Simulation summary

Task: estimate the TASK result for interstitial O near the interface of amorphous HfO2 on monolayer WS2 (0.1 Å into the monolayer WS2 from interface 1, bonded to 1 S at charge 0, bonded to 1 H + 1 Hf at charge -2) (remark: one site in one model; a metastable level in HSE06; the defect moves or rebonds away from this site; its depth differs with its charge; the same calculation in HSE06 missed its lab check).
Answer: transition level above valence band of monolayer WS2 (-1/-2) 0.11 eV

Task: estimate the ωB97M-V/SMD//B3LYP-D4 with 12 explicit outer waters and a learned potential's vibrations result for the aqueous conversion of [Ge(H2PO4)2(OH)3(H2O)]⁻ (octahedral, singlet, ligand bound by 2 phosphoryl O, protonated at phosphoryl O ×4) to [Ge(HPO4)(H2PO4)(OH)2]⁻ (tetrahedral, singlet, ligand bound by 2 phosphoryl O, protonated at phosphoryl O ×3) (balanced by liquid water; ligand, in any protonation state: phosphate) (remark: not checked against measurements; unsure by about 10 kJ/mol).
Answer: standard Gibbs energy change at 25 °C 34.0 kJ/mol

Q: What does ωB97M-V/C-PCM//B3LYP-D4 give for the aqueous cleavage of the Zr-N bond of ZrF3-NH2 (a cluster model of the oxidised surface of a nitride of Zr) by OH⁻ (3 further explicit waters, etchant at 1 mol/L, hydrolysis) (remark: this method missed its lab check; the metal has fewer neighbors than in many solids, so may react far more easily than its film; the metal may hold too few waters; ωB97M-V's barriers on metals are below measured ones)?
A: The Gibbs energy barrier at 25 °C (largest rise from the reactants or any minimum reached first) is 59.7 kJ/mol and the log10 of the Eyring rate per bond in s⁻¹ (25 °C, 1 mol/L of etchant) is 2.3.

Q: What does RPBE on rescaled r²SCAN geometries give for an excess chlorine atom in a-Ta75Si25 (in one cell, at the highest saddle of the easiest endless path, with nearby atoms Ta 2.33, Ta 2.34, Ta 2.40, Ta 2.41, Ta 2.95 Å away, without zero-point energy) (remark: not checked against measurements; for H in metallic glasses such barriers are mostly above the measured ones; a learned potential made the glass)?
A: The activation energy of permeation (per atom, from Cl2 gas) is 3.07 eV.

Task: estimate the HSE result for the yttrium–carbon complex (Y(Hf)–C(O)) in baddeleyite-type HfO2 (charge +2, spin 1/2, on the O site with 3 Hf at a mean 2.08 Å, about C1 symmetry, nucleus: Hf with 7 O at 2.09 to 2.20 Å, 2.92 Å from the atom with the most spin) (remark: the isotropic part lacks core polarization).
Answer: principal ¹⁷⁷Hf hyperfine value (smallest in size) 17.8 MHz, principal ¹⁷⁷Hf hyperfine value (middle in size) 18.0 MHz and principal ¹⁷⁷Hf hyperfine value (largest in size) 24.3 MHz

Q: What does HSE give for a beryllium dopant on a silicon site in tetragonal HfSiO4 in #141 (remark: this charge state isn't settled)?
A: The distance from the Be atom to its nearest neighbour, O (charge -1) is 1.60 Å, the displacement of the Be atom from the lattice site (charge -1) is 0.15 Å, the distance from the Be atom to its nearest neighbour, O (charge -2) is 1.63 Å and the displacement of the Be atom from the lattice site (charge -2) is 0.01 Å.

Task: estimate the PBEsol on r²SCAN geometries result for an Rh atom inserted into amorphous HfAl2O5 (charge +3, Fermi level at the gap centre, ⟨lowest-energy site⟩ averaged over the simulation cells) (remark: not checked against measurements; a learned potential made the glass; the glass settled further in some cells).
Answer: solution energy (against bulk Rh) 4.15 eV and solution energy (against a free Rh atom) -2.52 eV

Task: estimate the r²SCAN+rVV10 result for a surface N atom (bonded to 2 Ta, and to C of the adsorbate; 0.8 Å above the adsorbate-free surface's top heavy atom) beside reacted CF2 (split into C (on N and Ta) and 2 × F (on Ta)) on clean cubic TaN(100) in a distorted geometry (surface coverage 0.65 nm⁻²) (remark: the thin slab distorts; the surface is metastable, as it has a lower form; other products may be lower).
Answer: bond length N-Ta 2.05 Å and bond length N-C (to the adsorbate) 1.38 Å

Task: estimate the r²SCAN-D4//ωB97X-D3(BJ) result for the gas-phase dissociative ionization e⁻ + SnMe3(NiPr2) → SnMe3 + NiPr2⁺ (rearranged) + 2 e⁻ (remark: not checked against measurements).
Answer: thermochemical threshold energy at 0 K 7.08 eV

Q: What does harmonic transition-state theory on r²SCAN+rVV10//rev-vdW-DF2 give for the reaction Al(N(CH3)2)2(dmap)* → Al(N(CH3)2)(dmap)* + N(CH3)2* on Al-terminated Ni2Al3(10-11) (dmap: 1-dimethylamino-2-propoxide) (remark: the same calculation in rev-vdW-DF2 missed its lab check on barriers; the barrier may be far too high, as the path may not begin at the reactant's lowest pose)?
A: The log10 of the forward rate constant in s⁻¹ (200 °C) is 1.1, the log10 of the forward rate constant in s⁻¹ (300 °C) is 3.1, the log10 of the forward rate constant in s⁻¹ (400 °C) is 4.5, the log10 of the backward rate constant in s⁻¹ (300 °C, per site at unit coverages) is -0.9 and the log10 of the reaction probability per collision from the gas (300 °C) is 0.0.

Q: What does G0W0@ωB97X-D3(BJ)//ωB97X-D3(BJ) give for gaseous BiH3 (name: bismuth trihydride) (remark: not checked against measurements)?
A: The binding energy of occupied level 2 (counted from the highest, with levels of like energy grouped) is 11.8 eV and the binding energy of occupied level 3 (counted from the highest, with levels of like energy grouped) is 19.5 eV.

Task: estimate the CCSD(T) with measured sublimation enthalpies result for the reaction Ru(dmpd)2(g) + H2(g) → Ru(s) + 2 Hdmpd(g) (Hdmpd: 2,4-dimethyl-1,3-pentadiene, dmpd: 2,4-dimethylpentadienyl).
Answer: reaction enthalpy at 298 K -0.94 eV